DFT results

- LiTiZn2 (Fm-3m), (110) face: DFT-PBEsol surface energy 1.54 J/m2
- Hf3ON (Fddd), (100) face: DFT-PBEsol surface energy 1.60 J/m2
- Hf7ZrO16 (P1), (100) face: DFT-r2SCAN surface energy 1.45 J/m2
- chromium tantalate (P-421m), (110) face: r²SCAN+U surface energy 1.18 J/m2
- AlBS3 (Cc), (010) face: r²SCAN+rVV10 surface energy 0.42 J/m2
- double perovskite Ba2ScSbO6, (210) face: DFT-r2SCAN surface energy 1.40 J/m2
- HgSb2 (P-3m1), (0001) face: r²SCAN+rVV10 surface energy 0.44 J/m2
- hexagonal molybdenum phosphide, (11-22) face: DFT-r2SCAN surface energy 2.23 J/m2
- tetrairon nitride (I4/mmm), (101) face: DFT-r2SCAN surface energy 2.18 J/m2
- Ta3SeS8 (P21/m), (10-1) surface: r²SCAN+rVV10 (remark: perhaps lowered by a distortion) surface energy 0.25 J/m2
- neodymium mononitride (R3m), (01-12) face: r²SCAN+rVV10 (remark: may be polar) surface energy 1.09 J/m2
- Be2Si2C3 (R3m), (0001) face: DFT-r2SCAN (remark: may be polar) surface energy 2.64 J/m2
- CaLu2O4 (Fd-3m), (111) surface: DFT-r2SCAN surface energy 1.69 J/m2
- nitryl fluoride (Aea2), (122) face: r²SCAN+rVV10 surface energy 0.05 J/m2
- Y4Al4O11 (P1), (112) surface: DFT-r2SCAN surface energy 1.56 J/m2
- Rb2Sn2O3 (P42/nnm), (101) surface: DFT-r2SCAN surface energy 0.49 J/m2
- K4Tl4Al6Si6O24ClF (P23), (111) face: DFT-r2SCAN surface energy 0.89 J/m2
- SnSb2 (P-3m1), (01-12) face: r²SCAN+rVV10 surface energy 0.49 J/m2
- chalcopyrite cadmium germanium phosphide, (100) face: DFT-r2SCAN surface energy 0.82 J/m2
- α-pentatantalum trisilicide, (110) face: DFT-r2SCAN surface energy 2.81 J/m2
- molybdenum monoxide (P42/mmc), (201) face: r²SCAN+U surface energy 1.26 J/m2
- PbSi2Se2 (P-3m1), (01-11) face: r²SCAN+rVV10 surface energy 0.49 J/m2
- Y3Zn2Al2Ge4As (R3m), (01-18) face: DFT-r2SCAN surface energy 0.93 J/m2
- HgGa2SiP4 (I-4), (102) face: DFT-r2SCAN surface energy 0.76 J/m2
- Sm6MoO12 (R-3), (0001) face: DFT-r2SCAN surface energy 0.83 J/m2
- α-arsenic tritelluride (C2/m), (201) face: r²SCAN+rVV10 surface energy 0.22 J/m2
- MnFeAl4N6 (R3m), (0001) face: DFT-PBEsol surface energy 1.60 J/m2
- ZnSi2PN5 (Cmc21), (111) face: DFT-r2SCAN (remark: may be polar) surface energy 2.20 J/m2
- ThZrGe2NbN7 (Cmm2), (131) surface: DFT-r2SCAN surface energy 1.21 J/m2
- Li3Pt4Al (Im-3m), (310) face: DFT-r2SCAN surface energy 1.74 J/m2
- LuBi3O6 (P31c), (21-30) surface: DFT-r2SCAN surface energy 0.24 J/m2
- AlB2-type thorium disilicide, (20-21) face: DFT-r2SCAN surface energy 1.03 J/m2